When Mg₆PtAg in R3̄m, no. 166 is calculated with DFT-r2SCAN, the elastic constant (C11) is 130 GPa, the elastic constant (C12) is 43.4 GPa, the elastic constant (C13) is 25.9 GPa, the elastic constant (C33) is 146 GPa, the elastic constant (C44) is 25.3 GPa and the elastic constant (C14) is -24.5 GPa.
When Cs3PCl6 in P21/c is calculated with r²SCAN+rVV10, the electrons per atom (filled shells, Cs 5p) is 6.0, the band centre from the valence band top (filled shells, Cs 5p) is -7.33 eV, the electrons per atom (filled shells, P 3p) is 2.3, the electrons per atom (filled shells, Cl 3p) is 5.6 and the band centre from the valence band top (filled shells, Cl 3p) is -2.26 eV.
When CrCoB in Fmmm, no. 69 is calculated with DFT-r2SCAN, the net magnetic moment is 0.34 μB per atom.
When La4CoIn3 in P4/mmm is calculated with DFT-r2SCAN, the interband ε2 (0.5 eV) is 53, the interband ε2 (0.75 eV) is 43, the interband ε2 (1 eV) is 29, the interband ε2 (1.25 eV) is 27, the interband ε2 (1.5 eV) is 27 and the interband ε2 (2 eV) is 26.
We ran DFT-r2SCAN on MnPd₆Ge in P4/mmm, no. 123 and found that its site moments (Mn) is 4.19 μB.
When SrCd₂Br₆·8H₂O in P2₁2₁2, no. 18 is calculated with r²SCAN+rVV10, the field gradient Vzz (Sr) is 3.23 ×10²¹ V/m², the field gradient's asymmetry (Sr) is 0.43, the quadrupole coupling size (Sr) is 23.8 MHz, the highest NQR line (Sr) is 3.91 MHz, the field gradient Vzz (Cd) is -2.09 ×10²¹ V/m² and the field gradient's asymmetry (Cd) is 0.41.
We ran r²SCAN+rVV10 shifted to the HSE06 gap on C₈H₅FeNO₂S in P1̄, no. 2 and found that its onset of direct absorption at 1 per μm is 4.10 eV, its calculated onset above band gap is 0.07 eV, its onset of direct absorption at 10 per μm is 4.75 eV, its direct absorption at 589 nm is 0.00 per μm and its efficiency of an ideal solar cell 0.5 μm thick by direct absorption is 0.0 %.
We ran DFT-r2SCAN on NaIr₃B₂ in P6/mmm, no. 191 and found that its states at the Fermi level per eV per atom of its element (Ir 5d) is 0.59 and its states at the Fermi level per eV per atom of its element (B 2p) is 0.12.
We ran DFT-r2SCAN on PbPtF₆ in R3̄m, no. 166 and found that its elastic constant (C11) is 82.5 GPa, its elastic constant (C12) is 58.0 GPa, its elastic constant (C13) is 49.7 GPa, its elastic constant (C33) is 150 GPa, its elastic constant (C44) is 26.0 GPa and its elastic constant (C14) is -0.3 GPa.
When V₃Au in Cmmm, no. 65 is calculated with DFT-r2SCAN, the net magnetic moment is 0.00 μB per atom.
We ran r²SCAN+rVV10 on Ba₆AsS₄ in Cmcm, no. 63 and found that its field gradient Vzz (As) is -8.61 ×10²¹ V/m², its field gradient's asymmetry (As) is 0.63, its quadrupole coupling size (As) is 64.7 MHz and its highest NQR line (As) is 34.4 MHz.
We ran DFT-r2SCAN on Sc₄Pt₂Cu in R3̄m, no. 166 and found that its volume is 19.3 Å³ per atom.